At the DFT (PBEsol) level, complex of one Si atom on an Ni site and one Ni vacancy in NiSi (No. 62) (remark: the same calculation in r2SCAN missed its lab check on diffusion in compounds) shows an effective energy of formation of the defect at 300 °C, stoichiometric crystal of 3.45 eV.